bare Ge(100), with buckled dimers (p(2×2)), N atom (bonded to 2 C and Zr; one of 2 alike) of intact adsorbed Zr(NMe2)4, coverage 0.78 per nm² by r²SCAN+rVV10 -> N-C bond distance 1.45 Å, N-Zr bond distance 2.05 Å, height h above the top non-H atom of the adsorbate-free slab 3.4 Å
amorphous InZnO_x (In/Zn = 1/1), Zn atom (neighbours O at 1.89, 2.00, 2.00 and 2.03 Å; nearest metal In at 3.01 Å; 2.49 Å from the defect) at interstitial H (charge +1; as a hydroxyl; nearest metals Zn at 2.5 Å, Zn at 2.5 Å, In at 2.7 Å, In at 3.0 Å and In at 3.0 Å) by r2SCAN meta-GGA (remark: not checked against measurements; a learned potential made the glass; without the cell's charged background, about 0.2 eV higher per unit of positive charge; with the core hole its sign may differ) -> initial-state Zn 1s core-level binding energy shift relative to the Zn average in the defect-free film 0.11 eV, initial-state chemical shift of the Zn 1s XPS binding energy from the same atom's defect-free value 0.40 eV
Ru(PF3) on the mixed aluminum/ruthenium-terminated RuAl (110) surface by r²SCAN+rVV10//rev-vdW-DF2 (remark: the same calculation in rev-vdW-DF2 missed its lab check; the slab's lower magnetic state isn't used) -> formation energy relative to Ru(s), HF(g), PH3(g) and H2(g) -1.58 eV
β-Si3N4(0001) with respective NH2 and NH surface densities of 6.0 and 6.0 nm⁻², reaction N-GaMe2* + NH3 + NH3 → N-GaMe(NH2)* + CH4 + NH3 (co-reactant's ligand exchange; following N-H* + GaMe3 → N-GaMe2* + CH4; the grafted Ga is bonded to one N and one NH2 of the surface), 1.50 nm² supercell by transition-state theory on HSE06-D3(BJ)//r²SCAN+rVV10 with a ωB97M-V cluster correction (remark: r2SCAN+rVV10 missed its lab check on barriers) -> base-10 log of the elementary-step rate constant, in s⁻¹, from the adsorbed initial state at 100 °C -13.7, base-10 log of the elementary-step rate constant, in s⁻¹, from the adsorbed initial state at 200 °C -8.6, base-10 log of the elementary-step rate constant, in s⁻¹, from the adsorbed initial state at 300 °C -5.2, base-10 log of the elementary-step rate constant, in s⁻¹, from the adsorbed initial state at 400 °C -2.8
aqueous-phase silicon–nitrogen bond hydrolysis assisted by H2SO4 in silicon nitride modeled as the Si(NHSiH3)2F-NHSiH3 cluster, reactants plus 3 explicit H2O, preformed etchant complex conc. 1 M, associative mechanism by PBE0-D3(BJ)/SMD//B3LYP-D4 (remark: this method missed its lab check) -> Gibbs free energy of intermediate 6 (adduct) relative to the separated reactants at 25 °C 4.4 kJ/mol
diffusion of the Al self-interstitial along the coincidence interface of RuAl(110) with N-terminated TiN(111), 13:21 heterointerface supercell, azimuthal angle 11.3°, misfit strain of 1.7% and -1.2% accommodated in TiN by r2SCAN meta-GGA (remark: this method missed its lab check; an idealized interface) -> migration energy barrier in the [001] direction 1.84 eV, migration energy barrier in the [1-10] direction 1.84 eV
gaseous Hf(OMe)4(PMe3), name: tetramethoxo(trimethylphosphine)hafnium by ωB97M-V//ωB97X-D3(BJ) -> P(3p) character of the hole left by vertical ionisation 36 %, O(2p) character of the hole left by vertical ionisation 30 %, H(1s) character of the hole left by vertical ionisation 10 %, C(2p) character of the hole left by vertical ionisation 9 %, P(3s) character of the hole left by vertical ionisation 7 %, √⟨r²⟩ of the orbital emptied upon vertical ionization 2.4 Å
clean (001) face of TiSi2 in the C54 structure, N atom (bonded to 2 C and Ta, and to Ti of the surface; one of 2 alike) of intact adsorbed Ta(NtBu)(NEt2)3, adsorbed at an areal density of 0.64/nm² by PBEsol ΔSCF on r²SCAN+rVV10 geometries (remark: its lab check passed, but had no case like this; the thin slab distorts; the surface is metastable, as it has a lower form; partly dissociated, with a bond stretched by over 18%; at best metastable, as a reacted form is lower; a bond of the surface opens) -> binding energy of the N 1s photoemission line (zero at the Fermi level, calibrated using one measured line) 398.32 eV
amorphous InGaZnO4 (cooled at 270 K/ps), O atom (bonded to 1 In and 2 Ga; 2.61 Å from the defect) at interstitial H (charge +1; as a hydroxyl; nearest metals Ga at 2.4 Å, Zn at 2.5 Å, Ga at 3.2 Å, Ga at 3.3 Å and In at 3.4 Å) by HSE06 on r²SCAN geometries (remark: such values missed their lab check; a learned potential made the glass) -> C_Q(¹⁷O) 5.15 MHz
interstitial N in the subsurface region of the Mo/Si-terminated tetragonal MoSi2(110) surface, N coverage of 1.9 atoms/nm², most favorable site at most 2.15 Å beneath the surface by rev-vdW-DF2 (remark: a host atom moved far off its site) -> smallest of the three nitrogen vibration frequencies in the rigid-lattice approximation 222 cm^-1, vibrational wavenumber of N in the frozen host (intermediate mode of three) 294 cm^-1, N vib. freq. (fixed host, max. of 3 modes) 645 cm^-1
hydroxylated α-Al2O3(0001) (15.3 bridging OH/nm²), band of the O-H stretch of OH bonded to two Al (one mode per cell) at the reacting site before the step O-SiMe3* + TiCl4 → O-TiCl3* + SiMe3Cl (earlier: SiMe3(NMe2) binds at O-H and loses NMe2 as HNMe2), cell area 1.4 nm² by r²SCAN+rVV10 -> average length of the bonds undergoing the stretching vibration 0.961 Å, longitudinal interatomic force constant (Cartesian IFC) of the bond 49.0 eV/Å²
amorphous InGaO_x (In/Ga = 2/1), O atom (neighbours Ga at 2.04 Å (which has 5 O), In at 2.07 Å (5 O), In at 2.24 Å (4 O), In at 2.27 Å (5 O); 2.57 Å from the defect) at an O vacancy holding one H (charge -1; as H on metal; the missing O was bonded to 4 In; nearest metals In at 2.1 Å, In at 2.2 Å, In at 2.3 Å, In at 2.4 Å and Ga at 2.7 Å) by LAK on r²SCAN geometries (remark: such values missed their lab check; a learned potential made the glass; it may ionize in a larger cell; metals trap two of the electrons, and in HSE06 such forms are almost never as stable as charge +1) -> C_Q(¹⁷O) -2.15 MHz, asymmetry parameter η of the electric field gradient tensor 0.19
Cu in Fm-3m, Zn-F pair (Zn on Cu's site and F on Cu's site), 108-site supercell, 2.64 Å apart, on lattice sites 2.53 Å apart, sharing 2 host neighbours by r2SCAN meta-GGA (remark: this method missed its lab check on indium's pairs in Cu and Ag) -> pair binding energy (positive when binding is favorable) 0.086 eV
amorphous GaZnO_x (Ga/Zn = 2/1), O atom (bonded to 3 Ga at 1.78 to 1.96 Å), defect-free, melt-quenched sample 8 by r2SCAN meta-GGA (remark: such values missed their lab check; a learned potential made the glass) -> C_Q(¹⁷O) 4.89 MHz, asymmetry parameter η of the electric field gradient tensor 0.65
cubic O3Sc2 in Ia-3, No. 206, Ca_Sc, at the 8a Wyckoff position with 6 O nearest neighbours, average distance 2.12 Å by HSE06 hybrid DFT (remark: not checked against measurements) -> lower limit of the stable charge states -1 e
solid In(py)Br3, molecular crystal, space group 61 (Pbca), unit cell of 8 formula units by r²SCAN-D4//rev-vdW-DF2 (remark: the same calculation in rev-vdW-DF2 missed its lab check on differences between like compounds; melting and decomposition are ignored; this method overstates metal-organics' vapor pressures, on average over tenfold) -> log10 VP (Pa, 100 °C) 0.9
C-decorated Σ3(111)/[1-10] coherent twin GB in fcc-Ir, interstitial occupancy, solute areal density of 5.21×10¹⁴ cm⁻² by r2SCAN meta-GGA (remark: the solute's site lies off the boundary plane) -> minimum C–Ir separation 2.04 Å, carbon solute charge by Bader partitioning -0.66 e, grain boundary expansion relative to the clean boundary, measured along the boundary normal 0.29 Å
cleavage of SiH3Cl* into SiH3* + Cl* on a NiSi2(111) slab terminated by Si and pre-covered by 5.2 CH2CHCH2 per nm², surface cell area 1.15 nm² by RPBE//rev-vdW-DF2 (remark: not checked against measurements; the surface itself rearranges; the layer has a lower arrangement that the search missed; the search may have missed a lower arrangement of the layer) -> reaction energy for separately adsorbed reactants and products 0.64 eV
amorphous 4:2:3 indium-gallium-zinc oxide, O atom (of those within 4 Å) whose 1s level changes most at an O vacancy (charge 0) by LAK with a full core hole on r²SCAN geometries (remark: such values missed their lab check; a learned potential made the glass; some sites may ionize in a larger cell; some sites include a lasting rearrangement of the glass) -> arithmetic mean of the oxygen K-edge onsets of the 4 sites with bonds to 1 indium, 1 gallium and 1 zinc atoms (defined at 0.25 Mb, 1 eV spectral broadening, energy axis calibrated with the measured ZnO peak) 531.54 eV, E_centroid (O K-edge XAS, 528–548 eV, 1 eV broadening, calibrated to expt. ZnO peak, avg. of 23 sites) 538.47 eV, lowest O K-edge XAS centroid among 23 sites (528–548 eV window, 1 eV broadening, aligned to the experimental peak of ZnO) 537.99 eV, spectral centre of mass of the O K-edge absorption (528 to 548 eV, 1 eV smearing, calibrated using the measured peak of ZnO, maximum among 23 sites) 538.97 eV, 1σ(E_centroid) for O K-edge XAS over 23 sites 0.25 eV, mean O K-edge centroid energy for O bonded to 2 In, 1 Ga and 1 Zn (3 sites, 528–548 eV window, 1 eV broadening, calibrated against the experimental ZnO peak) 538.56 eV
wurtzite AlN(0001) thin-film capacitor with its top and bottom Pt(111) electrodes shorted together, 8 cation planes thick, fcc Pt strained to fit the film, abrupt single-domain model, with 1 N added for each outermost cation at its top interface, polarized toward the top interface by r²SCAN+rVV10 (remark: not checked against measurements; an electrode reconstructed) -> polarisation along the film normal at mid-thickness as a proportion of its bulk value 98 %
amorphous 3:1:2 indium-gallium-zinc oxide, Ga atom (bonded to 4 O; 3.36 Å from the defect) at an O vacancy holding two H (charge +2; as one H on metal and a hydroxyl; the missing O was bonded to 4 In; nearest metals In at 2.1 Å, In at 2.3 Å, In at 2.3 Å, In at 2.6 Å and Ga at 3.5 Å) by LAK on r²SCAN geometries (remark: such values missed their lab check; a learned potential made the glass; the sign means little, as η is near 1) -> NQCC C_Q for Ga-71 18.3 MHz
the gas-phase protolysis SiH2I2 + HBr → SiH2BrI + HI by transition-state theory with Eckart tunneling on ωB97M-V//ωB97X-D3(BJ) (remark: this method missed its lab check on rates) -> log10(k_∞/k_coll) at 100 °C -24.2, log10(k_∞/k_coll) at 200 °C -19.8, log10(k_∞/k_coll) at 300 °C -17.0, log10(k_∞/k_coll) at 400 °C -14.9
initially bare rutile TiO2(110), after adsorbing 7.8 HBr per nm², 1.15 nm² cell by r²SCAN+rVV10 (remark: a rebuilt layer, which a real surface needn't reach; from a provisional projection; sensitive to the slab's thickness) -> mean Br-Ti ICOHP for added Br bonded to 1 Ti -3.33 eV, ⟨ICOBI⟩(Br–Ti), added Br, CN_Ti = 1 0.76
model 3 of the SiO2/Si(001) interface, O atom (bonded to 2 Si at 1.59 to 1.70 Å with an angle of 151°; 3.8 Å from the defect's centre; 0.2 Å into the Si from the interface) at a Si vacancy (charge +1; spin moment 1 μB; 3.4 Å into the Si from the interface) in a stack by PBEsol ΔSCF on HSE06 geometries (remark: atoms' shifts narrowly missed their lab check; one small model of the interface; atoms move off their sites; the defect has rebonded away from its first site) -> initial-state O 1s binding energy shift relative to the same atom in the defect-free structure 1.19 eV, O 1s chemical shift due to final-state effects, relative to the same atom in the defect-free system -0.31 eV
gaseous Co(acac)(C2H4), name: (acetylacetonato)(ethylene)cobalt by B2GP-PLYP-D3(BJ)//ωB97X-D3(BJ) (remark: not checked against measurements; spin-contaminated) -> vertical ionization potential 7.03 eV, adiabatic ionization potential 6.24 eV, adiabatic electron affinity (AEA) 0.69 eV, VDE (anion) 0.83 eV
the gas-phase dissociative ionization e⁻ + Mn(OH)(acac) → Mn(OH)⁺ + acac + 2 e⁻, acac: acetylacetonato by PBE0-D3(BJ)//ωB97X-D3(BJ) (remark: not checked against measurements) -> 0 K thermochemical threshold energy 11.82 eV
Au in Fm-3m, No. 225, Cu in solid solution by r2SCAN meta-GGA (remark: this method missed its lab check on differences between solutes) -> equilibrium activation enthalpy of vacancy-assisted diffusion, with its most stable site as the zero of energy 0.93 eV
NH2-terminated α-cristobalite SiO2(101) (4.9 NH2/nm²), band of the antisymmetric N-H stretch of NH2 bonded to Si (2 modes per cell) at the reacting site after the step N-H* + HfCl4 → N-HfCl3* + HCl, cell area 1.6 nm² by GGA-PBEsol (remark: such values missed their lab check in r2SCAN+rVV10; one of several forms of this termination; the product may have lower forms) -> intensity-weighted band centre (harmonic) 3476 cm^-1
amorphous 10:1:1 indium-gallium-zinc oxide, In atom (bonded to 6 O; 3.64 Å from the defect) at interstitial H (charge +1; as a hydroxyl; nearest metals Zn at 2.5 Å, In at 2.8 Å, In at 2.9 Å, In at 2.9 Å and In at 3.0 Å) by HSE06 on r²SCAN geometries (remark: such values missed their lab check, which had only other elements; a learned potential made the glass) -> ¹¹⁵In quadrupole coupling C_Q (eQV_zz/h) -119 MHz
aqueous conversion of [Ce(C2H6O7P2)(H2O)6]⁺ (capped square antiprismatic, doublet, ligand bound by 1 alcohol OH and 2 phosphoryl O, protonated at coordinated alcohol O and phosphoryl O ×2) to [Ce(C2H6O7P2)(H2O)6]⁺ (square antiprismatic, doublet, ligand bound by 2 phosphoryl O, protonated at alcohol O and phosphoryl O ×2), ligand, in any protonation state: 1-hydroxyethane-1,1-diphosphonate by ωB97M-V/SMD//B3LYP-D4 with 12 explicit outer waters and a learned potential's vibrations (remark: not checked against measurements; unsure by about 10 kJ/mol) -> standard Gibbs energy difference (products − reactants) at 25 °C 17.0 kJ/mol
the gas-phase oxidative addition Ir(hfac)(CO)2 + SiH2Cl2 → Ir(SiH2Cl)(hfac)Cl(CO)2, hfac: hexafluoroacetylacetonate by transition-state theory with Eckart tunneling on ωB97M-V//ωB97X-D3(BJ) (remark: this method missed its lab check on rates; may be far slower at low pressure) -> log10(k_∞/k_coll) at 100 °C -17.9, log10(k_∞/k_coll) at 200 °C -15.4, log10(k_∞/k_coll) at 300 °C -13.7, log10(k_∞/k_coll) at 400 °C -12.5
GaN in P63mc, cleavage through a sheet of In on Ga sites in the (10-10) plane, wurtzite structure, 1.51 In per nm² or 1 per 4 primitive cells of the plane, neutral cell, cut between atomic planes 1.84 Å apart, with Ga and N outermost on both sides by r²SCAN+rVV10 on r²SCAN geometries (remark: not checked against measurements) -> change in rigid work of separation per In atom relative to the pure crystal -0.51 eV, rigid-block cohesive strength estimated at the separation of maximum traction in r2SCAN 37.7 GPa, relative change in cohesive strength vs. the pure crystal (estimated at the r2SCAN peak-stress separation) -2.2 %